First-principles data

the reaction Al(CH2CHCH2)I* → AlI* + CH2CHCH2* on Al-terminated NiAl(100) / RPBE//rev-vdW-DF2 (remark: this method puts whole depositions too far uphill) / reaction energy (each species adsorbed separately) -1.03 eV
HCOOH* → CHOH* + O* on Ru(0001) already carrying 2.9 × 10¹⁴ CH2CHCH2/cm², 1.02 nm² cell / RPBE//rev-vdW-DF2 (remark: not checked against measurements; an adsorbed state may be short-lived) / reaction energy (each species adsorbed separately) 0.05 eV
amorphous SiO2 with 4.1 OH per nm², reaction O-H* + O-ZnCl* → (O)2Zn* + HCl (later ligand exchange; following O-H* + ZnCl2 → O-ZnCl* + HCl; the grafted Zn is bonded to one O and one OH of the surface), 1.45 nm² cell / HSE06-D3(BJ)//r²SCAN+rVV10 (remark: not checked against measurements; may be largely strain; one patch of a glass that a learned potential made) / reaction energy (to the separated products) 2.02 eV / reaction energy (to the adsorbed products, before desorption) 1.49 eV / desorption energy of the gaseous product 0.53 eV
CH3OH* → CH3O* + H* on Mo(321) already carrying 2.7 × 10¹⁴ CH2CHCH2/cm², 1.11 nm² cell / rev-vdW-DF2 (remark: not checked against measurements; the layer rearranges into a higher form than its reference, and a lower one may exist) / reaction energy (each species adsorbed separately) -1.75 eV
reaction Zr(CH3NCH2)(N(CH3)2)2(Cp)* → Zr(N(CH3)2)2(Cp)* + CH3NCH2* on Al-terminated D023-ZrAl3(110) / RPBE//rev-vdW-DF2 (remark: this method puts whole depositions too far uphill) / reaction energy (each species adsorbed separately) -0.54 eV
amorphous SiOₓ with x = 1.5 (modelled as Si44O66), reaction Si-O + HCl → Si-Cl + H-O of one molecule with one Si-O bond, at one 1.66 Å bond picked for a low transition state, with the attacked Si bonded to 3 O and 1 Si, and the leaving O to 2 Si at an angle of 121° to the bond / r²SCAN+rVV10 (remark: this method missed its lab check on reaction energies; the glass is a bond-switching model) / reaction energy (from the free gas and the empty glass, negative if favourable) 0.25 eV
reaction Mo(N(CH3)2)2* + H* → Mo(N(CH3)2)* + HN(CH3)2* on Mo/Si-terminated tetragonal MoSi2(110) / r²SCAN+rVV10//rev-vdW-DF2 (remark: this method puts whole depositions too far uphill) / reaction energy (each species adsorbed separately) 0.63 eV
MoBr3(a) → MoBr2(a) + Br(a) on the Si-terminated (110) face of Mo5Si3 / RPBE//rev-vdW-DF2 (remark: this method puts whole depositions too far uphill) / reaction energy (each species adsorbed separately) -0.20 eV
amorphous-phase La2Si2O7, reaction La-O + CH3OH → La-OCH3 + H-O of one molecule with one La-O bond, at one 2.51 Å bond picked as typical, with the attacked La bonded to 7 O, and the leaving O to 1 Si and 2 La at angles of 97° and 136° to the bond / r²SCAN on r²SCAN+rVV10 geometries (remark: the same calculation in r2SCAN+rVV10 missed its lab check on reaction energies; a learned potential made the glass; other bonds change too; the search is unsure in glasses with a metal; the molecule falls apart with no barrier) / reaction energy (from the free gas and the empty glass, negative if favourable) 1.60 eV
the reaction SiH4* → SiH3* + H* on Ni-terminated δ-Ni2Si(100) (axes b < a < c) precovered with 2.9 PF3 per nm², 1.05 nm² cell / RPBE//rev-vdW-DF2 (remark: not checked against measurements; the layer rearranges into a higher form than its reference, and a lower one may exist) / reaction energy (each species adsorbed separately) -0.23 eV
cyclo[CCH2CH2CCHCH2CHCH]* + O* → cyclo[CCCH2CH2CCHCH2CH]* + OH* on Ir(100) / optB88-vdW//rev-vdW-DF2 (remark: not checked against measurements) / reaction energy (each species adsorbed separately) -0.53 eV
amorphous-phase Nb2O5, reaction Nb-O + CH3OH → Nb-OCH3 + H-O of one molecule with one Nb-O bond, at one 2.05 Å bond picked as typical, with the attacked Nb bonded to 7 O, and the leaving O to 2 Nb at an angle of 110° to the bond / rev-vdW-DF2 on r²SCAN+rVV10 geometries (remark: the same calculation in r2SCAN+rVV10 missed its lab check on reaction energies; a learned potential made the glass; other bonds change too; the search is unsure in glasses with a metal; the attacked bond doesn't fully break) / reaction energy (from the free gas and the empty glass, negative if favourable) 0.26 eV
TiN(111), with a full layer of NH in the places of the next N, etch step *NH + HF(g) → F (on 1 Ti) + *NH-H (HF splitting its H-F bond), 0.93 nm² cell / r²SCAN+rVV10 (remark: not checked against measurements; a surface atom is also pulled from its site) / reaction energy (from the separated reactants to the product) -0.45 eV
clean bixbyite Y2O3(111), ligand transfer O* + BBr3 → O-BBr2* + Br*, which hands Br to a top Y atom (originally bonded to 5 O), 1.94 nm² cell / ωB97M-V//r²SCAN+rVV10 (remark: not checked against measurements; the ligand ends on another atom) / reaction energy (from the separated reactants to the product, at the best site found) -4.62 eV
amorphous-phase InGaZnO4, reaction In-O + H2S → In-SH + H-O of one molecule with one In-O bond, lowest found in a search over such bonds / rev-vdW-DF2 on r²SCAN+rVV10 geometries (remark: the same calculation in r2SCAN+rVV10 missed its lab check on reaction energies; a learned potential made the glass; the search is unsure in glasses with a metal; the attacked bond doesn't fully break) / reaction energy (from the free gas and the empty glass, negative if favourable) -0.05 eV
amorphous-phase GeSe, reaction Ge-Se + HF → Ge-F + H-Se of one molecule with one Ge-Se bond, mean over 3 typical bonds / PBE0-D3(BJ) on r²SCAN+rVV10 geometries (remark: the same calculation in r2SCAN+rVV10 missed its lab check on reaction energies; a learned potential made the glass; many such bonds gave no path; at some sites the attacked bond doesn't fully break) / reaction energy (from the free gas and the empty glass, negative if favourable) 0.76 eV
Ge(111):H (1 H per top Ge), etch step (*Ge)2GeF2 → the surface without it + GeF2(g) (GeF2 leaving; once the site has reacted with 1 HF), 1.25 nm² cell / RPBE//r²SCAN+rVV10 (remark: r2SCAN+rVV10 missed its lab check on desorption) / reaction energy (to the separated products) 0.72 eV
clean Al(111), reaction F* + SiF3* → SiF4 (ligand's removal by a reducing agent's fragment; following SiF4 → SiF3* + F*; the grafted Si is bonded to one Al of the surface), 1.10 nm² cell / r²SCAN+rVV10 (remark: not checked against measurements; other bonds change too; the reference surface isn't in its lowest form) / reaction energy (to the separated products) 0.08 eV / reaction energy (to the adsorbed products, before desorption) 0.00 eV / desorption energy of the gaseous product 0.08 eV
hydroxylated α-Al2O3 substrate, (0001) face, bridging OH site density 15.3 nm⁻², reaction O-H* + O-HfCl3* → (O)2HfCl2* + HCl (later ligand exchange; following O-H* + HfCl4 → O-HfCl3* + HCl; the grafted Hf is bonded to one O and two OH of the surface), 1.37 nm² cell / r²SCAN+rVV10 (remark: not checked against measurements) / reaction energy (to the separated products, at the best site found) 1.58 eV
hydrogenated amorphous silicon carbide (SiC:H) with 42% H (modelled as Si40C44H60), reaction Si-Si + H2S → Si-SH + H-Si of one molecule with one Si-Si bond, at one 2.31 Å bond picked as typical, with the attacked Si bonded to 1 H, 2 C and 1 Si, and the leaving Si to 2 C and 2 Si at angles of 103°, 113° and 114° to the bond / PBE0-D3(BJ) on r²SCAN+rVV10 geometries (remark: the same calculation in r2SCAN+rVV10 missed its lab check on reaction energies; the glass is a bond-switching model) / reaction energy (from the free gas and the empty glass, negative if favourable) 0.85 eV
H/InN(0001), reaction In(CH3)3(g) + H* → In(CH3)2* + CH4(g) (exchange with a surface group; the molecule's C atom bonds to the surface group's H atom, and the rest of the molecule stays on the surface) at a surface In atom, H on three top atoms in four, 1.30 nm² cell / rev-vdW-DF2//r²SCAN+rVV10 (remark: not checked against measurements; a carrier lies partly on the slab's underside; its electronic state is in doubt; other bonds change too; the product isn't quite the equation's) / reaction energy (from the separated reactants to the separated products) -1.60 eV / desorption energy of the gaseous product 0.18 eV
splitting of surface-bound CH3Br into surface-bound CH3 and one bromine adatom on the silicon/titanium-terminated (131) face of C54 TiSi2 (a-axis shortest, c-axis longest) / r²SCAN+rVV10//rev-vdW-DF2 (remark: not checked against measurements) / reaction energy (each species adsorbed separately) -1.86 eV
threefold-coordinated (sp²) amorphous BN, reaction B-N + HCl → B-Cl + H-N of one molecule with one B-N bond, at one 1.51 Å bond picked for a low product, with the attacked B bonded to 3 N, and the leaving N to 3 B at angles of 105° and 135° to the bond / r²SCAN on r²SCAN+rVV10 geometries (remark: the same calculation in r2SCAN+rVV10 missed its lab check on reaction energies; the glass is a bond-switching model; the molecule splits at another bond first) / reaction energy (from the free gas and the empty glass, negative if favourable) -2.20 eV
breakdown of CCCC already adsorbed on Al/Ru-terminated RuAl(110) into CCC* and adsorbed C / r²SCAN+rVV10//rev-vdW-DF2 (remark: not checked against measurements; the slab's lower magnetic state isn't used) / reaction energy (each species adsorbed separately) -0.18 eV